First-principles data

DFT-r2SCAN predicts that Mg$_{2}$Ni$_{4}$C (#141) has a rigidity modulus of 70 GPa and a Young's modulus E of 181 GPa.
DFT-PBEsol gives YTiNi (#129) a rigidity modulus of 36 GPa and a Young's modulus E of 97 GPa.